Computed values

Task: estimate the B2GP-PLYP-D3(BJ)//ωB97X-D3(BJ) result for the gas-phase dissociative electron attachment e⁻ + Me-amd → CH3NC(CH3)NCH2⁻ + H (parent molecule: the neutral radical of the N,N'-dimethylacetamidinato ligand) (remark: not checked against measurements).
Answer: thermochemical threshold energy at 0 K 1.47 eV

Q: What does r²SCAN-D4//ωB97X-D3(BJ) give for electron-impact polar dissociation of FeBr gas to Br⁻ + Fe⁺ (remark: not checked against measurements; a ground state's spin is unsure)?
A: The thermochemical threshold energy at 0 K is 7.72 eV.

Task: estimate the r²SCAN-D4//ωB97X-D3(BJ) result for the gas-phase dissociative ionization e⁻ + AlCl2(OPh) → AlCl(OPh) + Cl⁺ + 2 e⁻ (remark: not checked against measurements).
Answer: thermochemical threshold energy at 0 K 17.95 eV

Task: estimate the ωB97M-V//ωB97X-D3(BJ) result for the gas-phase ion-pair formation e⁻ + SiH3(OMe) → SiH2(OMe)⁺ + H⁻ + e⁻ (remark: not checked against measurements).
Answer: thermochemical threshold energy at 0 K 10.07 eV

Task: estimate the PBE0-D3(BJ)//ωB97X-D3(BJ) result for the EI fragmentation pathway GaF + e⁻ → Ga⁺ + F + 2e⁻ (gas phase) (remark: not checked against measurements).
Answer: thermochemical threshold energy at 0 K 11.87 eV

Q: What does CCSD(T)//ωB97X-D3(BJ) give for e + GaCl2(OSiH3) → Cl + GaCl(OSiH3)+ + 2e (dissociative ionization, gas phase) (remark: not checked against measurements)?
A: The thermochemical threshold energy at 0 K is 12.03 eV.

Task: estimate the r²SCAN-D4//ωB97X-D3(BJ) result for the gas-phase ion-pair formation e⁻ + CF3CH=CF2 → CF3CHCF⁺ (rearranged) + F⁻ + e⁻ (parent molecule: 1,1,3,3,3-pentafluoropropene) (remark: not checked against measurements).
Answer: thermochemical threshold energy at 0 K 8.96 eV

Task: estimate the r²SCAN-D4//ωB97X-D3(BJ) result for the SiH3⁻ + SiH2 fragmentation channel in DEA to gaseous Si2H5 (remark: not checked against measurements).
Answer: thermochemical threshold energy at 0 K 1.37 eV

Q: What does B2GP-PLYP-D3(BJ)//ωB97X-D3(BJ) give for the process C3F6(g) + e⁻ → CF3CFCF⁺(g, rearranged) + F(g) + 2e⁻ (parent molecule: hexafluoropropene) (remark: this method's mean absolute error is over its lab check's limit)?
A: The thermochemical threshold energy at 0 K is 12.73 eV.

Q: What does ωB97M-V//ωB97X-D3(BJ) give for e + FSO3H → F + SO2(OH)+ + 2e (dissociative ionization, gas phase) (parent molecule: fluorosulfonic acid) (remark: not checked against measurements)?
A: The thermochemical threshold energy at 0 K is 14.11 eV.

Q: What does ωB97M-V//ωB97X-D3(BJ) give for the gas-phase dissociative ionization e⁻ + TeCl(SH) → TeCl⁺ + SH + 2 e⁻ (remark: not checked against measurements)?
A: The thermochemical threshold energy at 0 K is 11.07 eV.

Task: estimate the r²SCAN-D4//ωB97X-D3(BJ) result for the gas-phase dissociative electron attachment e⁻ + ZrCp(NH2) → ZrCp + NH2⁻ (remark: not checked against measurements; a ground state's spin is unsure).
Answer: thermochemical threshold energy at 0 K 3.68 eV